DFT results

DFT (PBEsol) gives titanium incorporated on the nickel sublattice at the Σ5 (210) symmetric tilt grain boundary about [001] in CsCl-type NiAl (number of solute atoms per unit GB area = 1.36 nm⁻²) (remark: not checked against measurements) a segregation energy from the same sort of site in bulk NiAl (negative if bound) (most stable site) of -1.01 eV.